DFT results

1. Ir₂FeCr in Pmmm, orthorhombic, +2% (001) biaxial strain: DFT-LDA average in-plane normal stress (+ tensile, − compressive) 13.30 GPa
2. tetragonal copper cadmium germanium selenide, -1% (001) biaxial strain: DFT (PBEsol) (remark: doubtful) average in-plane normal stress (+ tensile, − compressive) -0.614 GPa
3. L10 PtCo, ε_biax = -2.25% in the (001) plane, all other strains zero: HSE03 average in-plane normal stress (+ tensile, − compressive) -9.238 GPa
4. In8Ge3 in C2/m, +3.6% biaxial strain in the (001) plane, other dimensions held: DFT (PBEsol) average in-plane normal stress (+ tensile, − compressive) 3.474 GPa
5. Pt₂Co₃ in P3̄m1, trigonal, -0.75% (0001) biaxial strain: DFT (PBEsol) average in-plane normal stress (+ tensile, − compressive) -4.271 GPa
6. SnBa₄Ge₃O₁₂ in P1, triclinic, -2% (001) biaxial strain: DFT (PBEsol) average in-plane normal stress (+ tensile, − compressive) -2.282 GPa
7. IrBa₃O₆ in C2/m, monoclinic, ε_biax = +2.4% in the (010) plane, all other strains zero: r2SCAN meta-GGA average in-plane normal stress (+ tensile, − compressive) 4.619 GPa
8. Ni₃Si₄ in C2/m, monoclinic, +2.4% (010) biaxial strain: r2SCAN meta-GGA average in-plane normal stress (+ tensile, − compressive) 6.285 GPa
9. GaCdAgTe₂Se in Cc, monoclinic, ε_biax = +3% in the (100) plane, all other strains zero: r2SCAN meta-GGA average in-plane normal stress (+ tensile, − compressive) 2.880 GPa
10. Bi₂AlGa in Pmm2, orthorhombic, -1.5% (001) biaxial strain: r2SCAN meta-GGA average in-plane normal stress (+ tensile, − compressive) -1.040 GPa
11. lanthanum orthoarsenate in I4₁/amd, tetragonal, -3% (001) biaxial strain: DFT (PBEsol) average in-plane normal stress (+ tensile, − compressive) -6.302 GPa
12. AlZnBa₂ in Imm2, orthorhombic, -2.25% (100) biaxial strain: optB88-vdW average in-plane normal stress (+ tensile, − compressive) -1.408 GPa
13. Pd₃CuSr₂P₄ in P4̄m2, tetragonal, -1.5% (001) biaxial strain: r2SCAN meta-GGA average in-plane normal stress (+ tensile, − compressive) -2.316 GPa
14. NiFe₂W in P4/mmm, tetragonal, +1.6% (001) biaxial strain: DFT (PBEsol) average in-plane normal stress (+ tensile, − compressive) 4.673 GPa
15. Co₇Mn in Fm3̄m, cubic, -1% (001) biaxial strain: DFT (PBEsol) average in-plane normal stress (+ tensile, − compressive) -3.110 GPa
16. HgGeSe in Pmn2₁, orthorhombic, +3.6% (001) biaxial strain: DFT (PBEsol) average in-plane normal stress (+ tensile, − compressive) 1.820 GPa
17. GaPdY in P6̄2m, hexagonal, -2.4% (0001) biaxial strain: r2SCAN-L average in-plane normal stress (+ tensile, − compressive) -2.898 GPa
18. CoRu2Sb in Fm-3m, +3% biaxial strain in the (111) plane: r2SCAN+rVV10 average in-plane normal stress (+ tensile, − compressive) 11.22 GPa
19. Sb₂InSn in P4/mmm, tetragonal, -1% (001) biaxial strain: r2SCAN meta-GGA average in-plane normal stress (+ tensile, − compressive) -1.576 GPa
20. Rh₄ZrY₃ in P4/mmm, tetragonal, ε_biax = +2% in the (001) plane, all other strains zero: DFT (PBEsol) average in-plane normal stress (+ tensile, − compressive) 5.455 GPa
21. Zr5SSe9 in P3m1, -3% biaxial strain in the (0001) plane, other dimensions held: r2SCAN+D3(BJ) average in-plane normal stress (+ tensile, − compressive) -4.966 GPa
22. ε-SnAg₃ in Pmmn, orthorhombic, +2% (100) biaxial strain: r2SCAN meta-GGA average in-plane normal stress (+ tensile, − compressive) 1.962 GPa
23. Ba3SrCu4O8 in Cm, +2% biaxial strain in the (010) plane: optPBE-vdW average in-plane normal stress (+ tensile, − compressive) 2.996 GPa
24. Ag3Au3In2 in C2, +3% biaxial strain in the (001) plane, other dimensions held: DFT (PBEsol) average in-plane normal stress (+ tensile, − compressive) 6.211 GPa
25. Ag₂YbLiSb₂ in P3̄m1, trigonal, +1.5% (0001) biaxial strain: r2SCAN meta-GGA average in-plane normal stress (+ tensile, − compressive) 1.666 GPa
26. AlFeRu₂ in Fm3̄m, cubic, +1.6% (110) biaxial strain: r2SCAN meta-GGA (remark: not the ground state) average in-plane normal stress (+ tensile, − compressive) 6.958 GPa
27. In2AlN2As in P3m1, +2% biaxial strain in the (0001) plane: r2SCAN meta-GGA average in-plane normal stress (+ tensile, − compressive) 3.582 GPa
28. K₃SbO₄ in P4̄3n, cubic, ε_biax = -4.5% in the (001) plane, all other strains zero: r2SCAN meta-GGA average in-plane normal stress (+ tensile, − compressive) -5.029 GPa
29. In6N4PAs in P3m1, +1% biaxial strain in the (0001) plane: r2SCAN meta-GGA average in-plane normal stress (+ tensile, − compressive) 1.549 GPa
30. SnAlFe in I4mm, tetragonal, +0.75% (001) biaxial strain: LAK (remark: doubtful) average in-plane normal stress (+ tensile, − compressive) 0.236 GPa
31. half-Heusler CuMgSb in F4̄3m, cubic, +1.5% (001) biaxial strain: PBEsol+D3(BJ) (remark: doubtful) average in-plane normal stress (+ tensile, − compressive) 1.944 GPa
32. Al₆In₂AsPSb₆ in Cm, monoclinic, ε_biax = -4.5% in the (001) plane, all other strains zero: r2SCAN meta-GGA average in-plane normal stress (+ tensile, − compressive) -7.525 GPa